When Im-3m W(110) on top of P6$_3$/mmc NiSb(10-10), lattice match 2 is calculated with r²SCAN+rVV10, the work of interfacial separation is 2.94 J m⁻², the shortest film–substrate distance is 2.50 Å and the contact potential across the interface is 0.390 eV.

We ran r²SCAN+rVV10 on Pnma NiGe(001) on top of P-6m2 NbN(10-10) and found that its work of interfacial separation is 2.02 J m⁻², its shortest film–substrate distance is 1.92 Å and its contact potential across the interface is -1.03 eV.

When I-42d AgAlS2(101) on F-43m GaAs(100), fit 2 is calculated with r²SCAN+rVV10, the work of interfacial separation is 0.891 J m⁻², the shortest film–substrate distance is 2.24 Å and the interface dipole is 0.625 eV.

We ran r²SCAN+rVV10 on P42/mnm ZnF2(100) on Fm-3m CaO(100) and found that its work of interfacial separation is 0.363 J m⁻², its shortest film–substrate distance is 2.47 Å and its interface dipole is 0.786 eV.

When P6$_3$/mmc Tm(10-10) on top of Pbcn CaNb$_2$O$_6$(100) is calculated with r²SCAN+rVV10 (remark: this method failed a lab check: work of separation), the work of interfacial separation is 1.90 J m⁻².

We ran r²SCAN+rVV10 on Pm-3m Ni$_3$Si(100) on top of P-31m CdAs$_2$O$_6$(10-10), lattice match 2 (remark: this method failed a lab check: work of separation) and found that its work of interfacial separation is 3.30 J m⁻².

We ran r²SCAN+rVV10 on R-3m Sr$_3$P$_2$O$_8$(0001) on top of P4$_2$/mnm TiO$_2$(101) and found that its work of interfacial separation is 0.569 J m⁻², its shortest film–substrate distance is 2.67 Å and its interface dipole is -0.457 eV.

When Fm-3m Mg$_2$Ge(110) on top of Fm-3m Li$_2$S(110), lattice match 3 is calculated with r²SCAN+rVV10, the work of interfacial separation is 0.635 J m⁻², the shortest film–substrate distance is 2.51 Å and the interface dipole is 0.711 eV.

We ran r²SCAN+rVV10 on R-3 CaSnF$_6$(01-12) on top of Cmcm Ta$_3$N$_5$(001) and found that its work of interfacial separation is 1.06 J m⁻², its shortest film–substrate distance is 2.03 Å and its interface dipole is -0.150 eV.

We ran r²SCAN+rVV10 on R-3c Ga$_2$O$_3$(01-12) on top of Pnna GeAsSe(001) and found that its work of interfacial separation is 0.527 J m⁻², its shortest film–substrate distance is 2.74 Å and its interface dipole is 0.916 eV.

When Im-3m Nb(110) on top of Imma NiFe$_2$O$_4$(100) [spinel (110)] is calculated with r²SCAN+rVV10 (remark: this method failed a lab check: work of separation), the work of interfacial separation is 3.73 J m⁻².

When Fm-3m LaSe(100) on P-4m2 CdZnTe2(100) [zincblende (110)] is calculated with r²SCAN+rVV10 (remark: this method failed a lab check: work of separation), the work of interfacial separation is 0.812 J m⁻².

When C2 BaTi$_2$O$_5$(001) on top of C2/c Bi$_2$Se$_3$O$_{10}$(110) is calculated with r²SCAN+rVV10, the work of interfacial separation is 0.501 J m⁻², the shortest film–substrate distance is 1.73 Å and the interface dipole is -1.18 eV.

We ran r²SCAN+rVV10 on Fm-3m Pd(110) on top of I-42d ZnGeAs$_2$(110) (remark: this method failed a lab check: work of separation) and found that its work of interfacial separation is 3.12 J m⁻².

We ran r²SCAN+rVV10 on Pm-3m KZnF$_3$(110) on top of R-3m RbTmS$_2$(10-14) and found that its work of interfacial separation is 0.664 J m⁻², its shortest film–substrate distance is 2.19 Å and its interface dipole is -0.141 eV.

We ran r²SCAN+rVV10 on I4$_1$/a CaMoO$_4$(001) on top of R-3m Sb$_2$Te$_3$(0001) and found that its work of interfacial separation is 0.278 J m⁻², its shortest film–substrate distance is 3.20 Å and its interface dipole is 0.233 eV.

We ran r²SCAN+rVV10 on P63/mmc WS2(0001) on Cmce P(010) and found that its work of interfacial separation is 0.343 J m⁻², its shortest film–substrate distance is 3.39 Å and its interface dipole is -0.0354 eV.

When P6$_3$/mmc Mg(10-10) on top of Pnma YFeO$_3$(110) is calculated with r²SCAN+rVV10 (remark: this method failed a lab check: work of separation), the work of interfacial separation is 2.28 J m⁻².

When Pnnm OsP$_2$(010) on top of Fd-3m Si(111), lattice match 2 is calculated with r²SCAN+rVV10, the work of interfacial separation is 2.32 J m⁻², the shortest film–substrate distance is 2.27 Å and the interface dipole is -0.0181 eV.

We ran r²SCAN+rVV10 on P4$_2$/mnm MgF$_2$(110) on top of I4/mmm Bi$_2$O$_2$Se(101) and found that its work of interfacial separation is 0.420 J m⁻², its shortest film–substrate distance is 1.99 Å and its interface dipole is 1.08 eV.

When Fm-3m Pt(100) on top of I4$_1$/amd In$_2$S$_3$(001) is calculated with r²SCAN+rVV10 (remark: this method failed a lab check: work of separation), the work of interfacial separation is 1.80 J m⁻².

We ran r²SCAN+rVV10 on two-layer NiBr$_2$ and found that its interlayer separation energy is 0.220 J m⁻², its shear stiffness is 10.5 GPa/nm and its vertical gap between the layers' outermost atomic centres is 3.30 Å.

When Fm-3m Al(110) on I41/a AgTcO4(112) is calculated with r²SCAN+rVV10 (remark: this method failed a lab check: work of separation), the work of interfacial separation is 3.68 J m⁻².

When P-4m2 AlInP2(100) [zincblende (110)] on P42/mnm SnO2(110), fit 3 is calculated with r²SCAN+rVV10, the work of interfacial separation is 1.79 J m⁻², the shortest film–substrate distance is 1.68 Å and the interface dipole is -0.846 eV.